Within r²SCAN, a (001) slab of CuHg [P4/nmm] is found to have a γ_surf of 0.6 J/m^2.
A (010) slab of InScSe3 [Cmc21] was studied in r2SCAN+rVV10, where its γ_surf equals 0.1 J/m^2.
Within r²SCAN, the (010) surface of BaCaLaZnO4F [Fmmm] is found to have a γ_surf of 1.1 J/m^2.
Within r²SCAN, a (0001) slab of AsCa2LiTe2Zn [R3m] is found to have a γ_surf of 0.4 J/m^2.
A (131) slab of Y2Zn3 [Cmcm] was studied in r²SCAN, where its γ_surf equals 1.1 J/m^2.
A (0001) slab of Hg4Mg8O11Ti8 [P-3m1] was studied in r²SCAN, where its γ_surf equals 0.2 J/m^2.
A (0001) slab of CaCd2F8I6Si2 [P-3] was studied in r²SCAN, where its γ_surf equals 0.0 J/m^2.
Within r2SCAN+rVV10, a (103) slab of ordered CdTe0.75S0.25 [I-42m] is found to have a γ_surf of 0.5 J/m^2.
A (100) slab of CuO3Si [P4/mbm] was studied in r2SCAN+U+rVV10 (remark: perhaps lowered by a distortion), where its γ_surf equals 0.2 J/m^2.
Within r²SCAN, a (10-12) slab of CrMgO4 [P3121] (non-spin-polarized) is found to have a γ_surf of 0.5 J/m^2.
Within r2SCAN+U, a (10-10) slab of ordered K1.5Na0.5Ni2Si2O7 [P312] is found to have a γ_surf of 0.7 J/m^2.
A (10-10) slab of Hf2HgLuN2 [P63/mmc] was studied in r²SCAN, where its γ_surf equals 1.7 J/m^2.
A (310) slab of N4P2Sn [Cmm2] was studied in r2SCAN+rVV10 (remark: may be polar), where its γ_surf equals 1.7 J/m^2.
A (001) slab of BiCl2O2Y [Pmm2] was studied in r²SCAN, where its γ_surf equals 0.1 J/m^2.
Within r²SCAN, a (001) slab of N3Ti2V [Immm] is found to have a γ_surf of 1.5 J/m^2.
The (0001) surface of Li3Mg2Ni2 [R-3m] (no spin) was studied in r²SCAN, where its γ_surf equals 0.8 J/m^2.